SiO2 on Si(001) (model 2), O dangling bond (backed by one Si) (charge -1; 2.6 Å into the amorphous SiO2 from the interface; nearest its centre are O at 0.0 Å, Si at 1.6 Å and Si at 1.8 Å) in a stack
functional: PBEsol on HSE06 geometries
remark: atoms' shifts narrowly missed their lab check; one small model of the interface
defect-induced initial-state ΔE_B(O 1s) for one atom at a distance of 2.7 Å from the defect center: -0.74 eV
defect-induced initial-state ΔE_B(O 1s) for one atom at a distance of 2.8 Å from the defect center: -0.64 eV
defect-induced initial-state ΔE_B(O 1s) for one atom at a distance of 3.5 Å from the defect center: -0.82 eV
defect-induced initial-state ΔE_B(O 1s) for one atom at a distance of 3.6 Å from the defect center: -1.75 eV
defect-induced initial-state ΔE_B(Si 2p) for one atom at a distance of 3.6 Å from the defect center: -0.84 eV
defect-induced O 1s BE shift without final-state effects (one atom 3.7 Å from the defect center, 3rd highest signed value of the 3 site types there): -0.60 eV

amorphous Al2O3 on amorphous InGaZnO4, O vacancy (charge +2; 2.0 Å into the amorphous Al2O3 from the interface; nearest its centre are In at 2.5 Å, Al at 2.5 Å and O at 2.5 Å) in a stack
functional: PBEsol on HSE06 geometries
remark: atoms' shifts narrowly missed their lab check; one small model of the interface; includes a wider rearrangement of the stack
defect-induced O 1s BE shift without final-state effects (one atom 3.1 Å from the defect center, maximum signed value of the 3 site types there): 0.58 eV
defect-induced initial-state ΔE_B(Al 2p) for one atom at a distance of 3.1 Å from the defect center: 0.60 eV
defect-induced initial-state ΔE_B(Ga 2p) for one atom at a distance of 3.4 Å from the defect center: 0.26 eV
defect-induced initial-state ΔE_B(Al 2p) for one atom at a distance of 3.4 Å from the defect center: 0.40 eV
defect-induced initial-state ΔE_B(Al 2p) for one atom at a distance of 3.8 Å from the defect center: 0.77 eV

m-phase HfO2(010) film between TiN(001) contacts, N on O's site (2.1 Å into the monoclinic HfO2(010) from the electrode's outer plane; nearest its centre are N at 0.0 Å, Ti at 1.9 Å and Hf at 1.9 Å) in a stack
functional: PBEsol on r²SCAN geometries
remark: atoms' shifts narrowly missed their lab check; one small model of the interface; the stack has a lower, rebuilt form; includes a wider rearrangement of the stack; atoms move off their sites
defect-induced initial-state ΔE_B(O 1s) for one atom at a distance of 3.3 Å from the defect center: -0.66 eV
defect-induced initial-state ΔE_B(Ti 2p) for one atom at a distance of 3.4 Å from the defect center: -0.08 eV
defect-induced initial-state ΔE_B(O 1s) for one atom at a distance of 3.4 Å from the defect center: 0.18 eV
defect-induced initial-state ΔE_B(Ti 2p) for one atom at a distance of 3.6 Å from the defect center: -0.39 eV